Crystal  System  Method  Remark  Result
initially bare AlN(10-10), after adsorbing 9.7 HCl per nm²  0.93 nm² cell  r2SCAN+rVV10  a rebuilt layer, which a real surface needn't reach; from a provisional projection  initial mean ICOHP of intact Al–N backbonds, surface Al later bonded to 2 added Cl -6.41 eV; mean ICOHP of remaining aluminum–nitrogen back bonds after the modification at surface Al attached to 2 added Cl -5.03 eV
initially clean β-Si₃N₄(101̄0) surface after adsorption of 2.3 HCl molecules per nm²  1.32 nm² surface cell  r2SCAN+rVV10  a rebuilt layer, which a real surface needn't reach; from a provisional projection  initial mean ICOHP of intact Si–N backbonds, surface Si later bonded to 1 added Cl -9.75 eV; mean ICOHP of remaining silicon–nitrogen back bonds after the modification at surface Si attached to 1 added Cl -8.10 eV